{"formula": "Ga2In2PSbAs2", "sg": "C2", "case": "at 6 GPa", "xc": "HSEsol", "theoretical Eg^dir [eV]": 1.038}